DFT results

## pristine (110) surface of rutile TiO2, ordered monolayer of the thiol C11H22S (R-SH → RS* + H*, R = undec-10-enyl, H* on a surface anion), 5.23 molecules/nm², 2 per cell
rev-vdW-DF2 results
remark: this kind of calculation missed its lab check; sensitive to the slab's thickness; not every molecule is bonded to the surface; protons moved, so the layer isn't quite the equation's product
monolayer thickness (from the uncoated surface's top atom to the molecules', not counting H): 14.1 Å